1. Ag6Al (space group #12), (001) slab, film thickness 6.3 Å: r2SCAN mean distance to the nearest neighbour 2.746 Å, distance between the film's outermost nuclei 5.072 Å, shortest distance between two atoms 2.692 Å
2. MgCuAs, (11-20)-oriented slab, ~8 Å thick, indexed on the ordered crystal's axes, outermost Mg replaced by Hg: PBEsol mean distance to the nearest neighbour 2.476 Å, height between the outermost atoms 7.052 Å, distance from a replaced site to the nearest atom of the rest of the film 2.684 Å
3. In4AlP2Sb3 (space group #8), (010) slab, film thickness 8.7 Å: HSE06 mean distance to the nearest neighbour 2.559 Å, distance between the film's outermost nuclei 7.595 Å, shortest distance between two atoms 2.346 Å
4. Nb2Rh3Zn (space group P4/mmm), (110) surface, 8.1 Å film: r2SCAN mean distance to the nearest neighbour 2.632 Å, distance between the film's outermost nuclei 6.536 Å, shortest distance between two atoms 2.567 Å
5. Hf3Te2 (space group #139), nanosheet, 2-layer: r²SCAN+D3(BJ) mean distance to the nearest neighbour 2.938 Å, height between the outermost atoms 15.16 Å, mean spacing of the layers 9.095 Å
6. La5SnTe4 (space group #87), (100) slab, film thickness 10.2 Å: r2SCAN mean distance to the nearest neighbour 3.149 Å, distance between the film's outermost nuclei 9.513 Å, shortest distance between two atoms 3.070 Å
7. SnSi8C (space group #8), (010) slab, film thickness 7.4 Å: r2SCAN mean distance to the nearest neighbour 2.167 Å, distance between the film's outermost nuclei 6.605 Å, shortest distance between two atoms 1.789 Å
8. Sb2S3 (space group #11), nanosheet, 3-layer: r²SCAN+D3(BJ) mean distance to the nearest neighbour 2.521 Å, height between the outermost atoms 14.09 Å, mean spacing of the layers 5.539 Å
9. Sr2IrNiO6 (space group #87), (100) slab, film thickness 8.2 Å: r2SCAN mean distance to the nearest neighbour 2.006 Å, distance between the film's outermost nuclei 7.593 Å, shortest distance between two atoms 1.786 Å
10. Ni5AsTe2 (space group #139), nanosheet, 1-layer: r²SCAN+D3(BJ) mean distance to the nearest neighbour 2.465 Å, height between the outermost atoms 6.579 Å, lattice constant a 3.692 Å
11. Rb4OBr2 (space group I4/mmm), (001) surface, 8.5 Å film: HSE06 mean distance to the nearest neighbour 2.962 Å, distance between the film's outermost nuclei 5.263 Å, shortest distance between two atoms 2.631 Å
12. MgCu2In2S5 (space group #8), (010) slab, film thickness 7.9 Å: r2SCAN mean distance to the nearest neighbour 2.325 Å, distance between the film's outermost nuclei 6.582 Å, shortest distance between two atoms 2.223 Å